1. InN in the P63mc structure containing 8.9×10²⁰ germanium impurities per cubic centimeter on 2.78% of the indium lattice positions, neutral dopants arranged periodically, fixed undoped r2SCAN cell, without spin-orbit interaction: TASK on r2SCAN geometries (remark: the same calculation in HSE06 missed its lab check) Fermi level position above the VBM 2.055 eV, blue shift of the absorption edge 1.634 eV, optical effective mass of electrons m*_opt 0.390 m₀, unscreened plasma energy ħω_p 1.77 eV
2. diamond cubic Si, nearest-neighbor Li_i–In_Si pair, charge 0, C3v symmetry, atom: the defect's Li, with 9 Si and 1 In as neighbours: r²SCAN highest single-atom vibrational wavenumber with all other atoms frozen 418 cm⁻¹, Einstein-oscillator wavenumber ν̃_E for one atom vibrating along its second-stiffest axis in an otherwise rigid lattice 371 cm⁻¹, Einstein-oscillator wavenumber ν̃_E for one atom vibrating along its axis of smallest force constant in an otherwise rigid lattice 368 cm⁻¹, Einstein wavenumber ν̃_E in the stiffest direction with the remaining atoms held fixed (supercell of 64 sites, one k-point) 419 cm⁻¹